Computed values

When the etch step (*Ge)2(*GeCl)SiCl + Cl(g) → (*Ge)2SiCl2 + *GeCl• (Cl• breaking the Si-Ge dimer bond, from the Si side; Ge in place of three of the site's Si neighbours) on Si(100)-(2×1), with one Cl on each dimer atom (1.18 nm² cell) is calculated with RPBE//r2SCAN+rVV10 (remark: not checked against measurements; without the halogen atom's spin-orbit coupling), the adsorption energy of the reactant in the initial state, negative when bound is -0.12 eV.
When the reaction H2O(g) → OH* + H* (dissociative adsorption) at the two atoms of one dimer (bare Ge and bare Ge) on bare Si(001)-2×1 surface (2.36 nm² cell) is calculated with RPBE//r2SCAN+rVV10 (remark: not checked against measurements; the adsorbed state is at another site), the ΔE_ads before reaction (negative if bound) is -0.42 eV.
We ran RPBE//r2SCAN+rVV10 on the reaction O-AlMe2* + OH → O-AlMe(OH)* + Me (ligand's substitution by a radical; following O-H* + AlMe3 → O-AlMe2* + CH4; the grafted Al is bonded to one O and one OH of the surface) on α-cristobalite SiO2(101) with a single-silanol density of 4.9 nm⁻² (1.63 nm² cell) (remark: not checked against measurements; an electron probably moves on adsorption; the surface has already gained unpaired spins) and found that its pre-reaction adsorption energy (negative = energetically favorable) is -2.15 eV.
When the reaction SiH4(g) + H* → SiH3* + H2(g) (exchange with a surface group; the molecule's Si atom gives one of its own H atoms to the leaving group, and takes the surface's) at a surface C atom on hydrogen-terminated 4H-SiC(000-1) surface (0.98 nm² cell) is calculated with rev-vdW-DF2//r2SCAN+rVV10 (remark: not checked against measurements), the pre-reaction adsorption energy (negative = energetically favorable) is -0.18 eV, the E_rxn (non-interacting reactants to non-interacting products) is -0.24 eV, the ΔE (separated reactants → adsorbed products, before desorption) is -0.30 eV and the energy required to desorb the gaseous product is 0.05 eV.
We ran ωB97M-V//r2SCAN+rVV10 on the reaction O-H* + ZrCl4 → O-ZrCl3* + HCl (first ligand exchange) on amorphous HfO2 with a surface OH concentration of 6.7 per nm² (1.19 nm² cell) (remark: not checked against measurements; one patch of a glass that a learned potential made) and found that its ΔE_ads before reaction (negative if bound) is -2.93 eV, its reaction energy with both reactants and products at infinite separation is -1.59 eV, its reaction energy at the most stable site found, from separated reactants to separated products is -1.67 eV, its reaction energy ΔE, separated reactants → adsorbed products (before desorption) is -1.50 eV and its ΔE_des of the gaseous product is -0.08 eV.